First-principles data

When a Zn atom (bonded to 4 O at 1.87 to 2.08 Å) in amorphous Ga-Zn mixed oxide with a molar Ga-to-Zn ratio of 2:1 (defect-free, quenched sample 2) is calculated with r²SCAN (remark: such values missed their lab check; a learned potential made the glass), the C_Q (e²qQ/h) of ⁶⁷Zn is 25.5 MHz and the asymmetry parameter η of the electric field gradient tensor is 0.22.
We ran ωB97M-V with measured sublimation enthalpies and rev-vdW-DF2's formation energy of the solid on the reaction MoOCl4(g) + 4 SiHCl3(g) + 3 H2(g) → MoSi2(s) + SiCl4(g) + SiCl3OH(g) + 9 HCl(g) (remark: this method missed its lab check) and found that its enthalpy of reaction at 298 K is 0.15 eV.
We ran binary-encounter-Bethe (BEB) theory on Hartree-Fock orbitals with an ωB97M-V threshold on gaseous SnCl2 (name: tin dichloride) (remark: not checked against measurements) and found that its ⟨σ_ion v⟩ for Maxwellian electrons at kT_e = 2 eV is 2.6e-16 m³/s, its ⟨σ_ion v⟩ for Maxwellian electrons at kT_e = 3 eV is 2.3e-15 m³/s, its ⟨σ_ion v⟩ for Maxwellian electrons at kT_e = 5 eV is 1.6e-14 m³/s and its ⟨σ_ion v⟩ for Maxwellian electrons at kT_e = 10 eV is 7.9e-14 m³/s.
We ran CCSD(T)//PBE0-D3(BJ) on the gas-phase reaction SnI3 → SnI2 + I and found that its BDE at 298 K is 91.0 kJ/mol.
When a surface O atom (bonded to H and Si, and to Ga of the adsorbate; donating an H bond to O; 0.2 Å below the adsorbate-free surface's top heavy atom) beside intact adsorbed GaMe3 on α-quartz SiO2(0001) surface at a geminal hydroxyl coverage of 9.7 nm⁻² (coverage 0.70 per nm²) is calculated with HSE06 ΔSCF on r2SCAN+rVV10 geometries (remark: its lab check passed, but had no case like this), the E_B(O 1s) (adsorbate-free surface E_vac = 0, calibrated to one experimental line) is 538.31 eV and the E_B(O 1s) − E_B(substrate O 1s) is 0.33 eV.
When the gas-phase reaction cyclo[C(CH(CH3)2)CH2CH2C(CH3)CHCH] → cyclo[C(CH(CH3)2)CHCH2C(CH3)CHCH] + H is calculated with a collision-limit estimate on r2SCAN-D4//PBE0-D3(BJ) with Lindemann falloff (remark: not checked against measurements), the lg(k_upper / s⁻¹) at 300 °C, 100 Pa of N2 is -9.6.
We ran r2SCAN+rVV10 on the reaction MoCp2H2 → MoH(C5H5)2* + H* (MoCp2H2 = bis(cyclopentadienyl)dihydridomolybdenum) on amorphous MoO3 with 4.1 OH per nm² (a model of molybdenum's native oxide) (1.46 nm² cell) (remark: one patch of a glass that a learned potential made) and found that its Bader charge of the reacting O atom at the transition state is -1.01 e and its Bader charge of the reacting H atom at the transition state is -0.20 e.
We ran HSE on interstitial Si in 3C-SiC (3C polytype, charge +1, spin 1/2, about Cs symmetry, nucleus: Si with 4 C at 1.85 to 1.97 Å and 1 Si at 2.48 Å, 2.48 Å from the atom with the most spin, mean of 2 alike) (remark: this charge is never the stable one; the state is in doubt; the isotropic part lacks core polarization) and found that its ²⁹Si principal hyperfine coupling constant (smallest in magnitude) is -27.8 MHz, its ²⁹Si principal hyperfine coupling constant (intermediate in magnitude) is -28.7 MHz and its largest-magnitude principal value of the ²⁹Si hyperfine tensor is -29.4 MHz.